Calculated properties

r2SCAN+D3(BJ)-ATM+SOC gives Al2Ir [Pmmm, No. 47] a density of states within about 0.2 eV of the Fermi energy of 0.300 states/eV per atom.
DFT-HSE06 predicts that Ba3MgO [Pm-3m] (+2% biaxial strain in the (001) plane) has a density of states within about 0.2 eV of the Fermi energy of 0.760 states/eV per atom, an energy difference ΔE with respect to the unstrained lattice of 0.570 meV per atom and a direction-averaged in-plane stress σ_ip (positive for tension) of 0.249 GPa.